GaAl$_2$As$_3$ (space group No. 36), (100) surface, thickness t = 12.0 Å by HSEsol => electron affinity 3.80 eV
Cs$_2$NiBr$_5$ (space group No. 107), (100) surface, thickness t = 15.0 Å by PBEsol => electron affinity 5.47 eV
RaCd$_2$As$_2$ (space group No. 164), (11-20) surface, thickness t = 4.5 Å by TM => electron affinity 2.92 eV
ZrSn$_2$Se$_6$ (space group No. 162), sheet, N = 2 layers by rVV10 (remark: doubtful: the cells may differ in a second way, such as a distortion that only some of them made, so their differences needn't come from the stated change) => electron affinity 5.90 eV
AlSiCN (space group No. 156), (11-20) surface, thickness t = 9.3 Å by r2SCAN => electron affinity 2.90 eV
CdInAsS (space group No. 160), (11-20) surface, thickness t = 12.7 Å by r2SCAN => electron affinity 4.20 eV
orthorhombic antiperovskite Sr$_3$SiO, (001) surface, thickness t = 10.6 Å by PBEsol => electron affinity 1.73 eV
CuBiS$_2$ (space group No. 43), (100) surface, thickness t = 5.7 Å by r2SCAN => electron affinity 4.82 eV
CuTa$_2$O$_6$ (copper(II) tantalate) (space group No. 2), (100) surface, thickness t = 3.6 Å by HSEsol (remark: not the ground state) => electron affinity 4.34 eV
Bi$_2$Te$_3$ (bismuth telluride) (space group No. 160), sheet, 1 layer thick by r2SCAN+D3(BJ) => electron affinity 4.37 eV; vs observed: Bi2Te3 (R-3m): electron affinity 5.2 eV
Ag$_2$InBS$_4$ (space group No. 82), (100) surface, thickness t = 11.1 Å by PBEsol => electron affinity 3.78 eV
Ag$_4$TeO$_5$ (space group No. 87), (001) surface, thickness t = 5.9 Å by r2SCAN => electron affinity 5.04 eV